- TiRu [#221], Ir in solid solution, chemical-potential range limited by precipitation of the pure elements or by vacancies forming spontaneously, without other compounds as competing phases: r²SCAN (remark: this method missed its lab check; this route is in doubt) activation energy for Ru-vacancy-mediated diffusion at equilibrium under Ru-rich conditions, referenced to the most stable site 7.64 eV, equilibrium activation energy for diffusion by the Ti vacancy mechanism, relative to its most stable site (Ru-rich limit) 5.95 eV, equilibrium activation energy for diffusion by the Ru vacancy mechanism, relative to its most stable site (Ti-rich limit) 5.95 eV, activation energy for Ti-vacancy-mediated diffusion at equilibrium under Ti-rich conditions, referenced to the most stable site 11.04 eV
- ruthenium monosilicide [#221], K in solid solution, chemical-potential range limited by precipitation of the pure elements or by vacancies forming spontaneously, without other compounds as competing phases: PBEsol on r²SCAN geometries (remark: the same calculation in r2SCAN missed its lab check; may not be converged with the cell's size; this route is in doubt) activation energy for Ru-vacancy-mediated diffusion at equilibrium under Ru-rich conditions, referenced to the most stable site 7.54 eV, equilibrium activation energy for diffusion by the Si vacancy mechanism, relative to its most stable site (Ru-rich limit) 2.17 eV, equilibrium activation energy for diffusion by the Ru vacancy mechanism, relative to its most stable site (Si-rich limit) 4.78 eV, activation energy for Si-vacancy-mediated diffusion at equilibrium under Si-rich conditions, referenced to the most stable site 3.09 eV
- RuAl [Pm-3m], dissolved Sb, rich limits set by the pure elements or spontaneous vacancies, ignoring other compounds: PBEsol on r²SCAN geometries (remark: the same calculation in r2SCAN missed its lab check; may not be converged with the cell's size; this route is in doubt) activation energy for Ru-vacancy-mediated diffusion at equilibrium under Ru-rich conditions, referenced to the most stable site 5.95 eV, equilibrium activation energy for diffusion by the Ru vacancy mechanism, relative to its most stable site (Al-rich limit) 2.79 eV
- Al3Ru2 [#139], Mg in solid solution, chemical-potential range limited by precipitation of the pure elements or by vacancies forming spontaneously, without other compounds as competing phases: PBEsol on r²SCAN geometries (remark: the same calculation in r2SCAN missed its lab check; this route is in doubt) activation energy for Ru-vacancy-mediated diffusion at equilibrium under Ru-rich conditions, referenced to the most stable site 6.88 eV, equilibrium activation energy for diffusion by the Al vacancy mechanism, relative to its most stable site (Ru-rich limit) 2.93 eV, equilibrium activation energy for diffusion by the Ru vacancy mechanism, relative to its most stable site (Al-rich limit) 3.56 eV, activation energy for Al-vacancy-mediated diffusion at equilibrium under Al-rich conditions, referenced to the most stable site 5.20 eV